DFT results

- orthorhombic C4N6 (space group Cmce): DFT-r2SCAN density 1.49 g/cm³, energy above competing phases 716 meV/atom, cohesive energy 5.21 eV/atom
- rhombohedral NiMnF6 (space group R-3): r²SCAN+U shear modulus 40 GPa, Young's modulus 89 GPa
- Mg2CdTe3 (space group Imm2), temperature: 300: r²SCAN+rVV10 lattice thermal conductivity in its best direction at 300 K by the Boltzmann equation in r2SCAN 6.24 W/(m K), mean lattice thermal conductivity with one isotope of each element at 300 K by the Boltzmann equation in r2SCAN 5.54 W/(m K), share of the heat-carrying phonons' scattering that is by four-phonon collisions at 300 K by the Boltzmann equation in r2SCAN 18.9 %, free path beyond which half of the heat is carried at 300 K by the Boltzmann equation in r2SCAN 141.0 nm, lattice thermal conductivity along a at 300 K by the Boltzmann equation in r2SCAN 6.24 W/(m K), lattice thermal conductivity along b at 300 K by the Boltzmann equation in r2SCAN 4.90 W/(m K)
- hexagonal LaHg2 (space group P6/mmm): DFT-r2SCAN formation energy -0.58 eV/atom
- cubic BaSrInSbO6 (space group F-43m): DFT-r2SCAN volume 13.9 Å³/atom
- tetragonal Rb2FeF4 (space group I4/mmm): DFT-HSE06 calculated least direct gap 3.55 eV, density 4.05 g/cm³, energy above competing phases -22 meV/atom
- Rb2Sn2O3 (space group R-3m): r²SCAN's bands fitted to HSE06's (with spin-orbit coupling) band gap of the bands used, in HSE06 with spin-orbit coupling 1.55 eV
- (11-20) trigonal Fe5Ge surface (space group P-3m1): DFT-r2SCAN surface energy 2.03 J/m2
- cubic Sc12Ni6Al (space group Im-3): r²SCAN, with independent particles film's extinction coefficient k at 193 nm 1.80, film's refractive index n at 193 nm 1.07, thickness for an optical density of 3 at 193 nm 62 nm
- (10-11) trigonal CaGa2H2 surface (space group P-3m1): r²SCAN+rVV10 surface energy 0.98 J/m2
- monoclinic NdBr2Cl (space group Pm): at 0 K, r²SCAN+rVV10 largest clamped Pockels coefficient r 0.91 pm/V, clamped n³r in the best direction 7.5 pm/V, clamped n³r over the permittivity along the field in the best direction 0.93 pm/V
- orthorhombic Ti2VC3 (space group Immm): DFT-r2SCAN phonon-limited resistivity at 300 K along the best direction in r2SCAN 24.25 μΩ cm, ratio of the highest to the lowest resistivity by direction in r2SCAN 1.37, phonon-limited resistivity at 77 K by Ziman's formula in r2SCAN 1.91 μΩ cm, rise of the phonon-limited resistivity with temperature at 300 K in r2SCAN 0.467 % per K, Drude lifetime of the electrons at 300 K in r2SCAN 8.0 fs, plasma energy in r2SCAN 4.71 eV